compound  symmetry  theory  net magnetic moment μ [μB/atom]
cubic perovskite CsCdF₃  -  r²SCAN  0.00
monoclinic LaThPSe₃  #7  r2SCAN+rVV10  0.00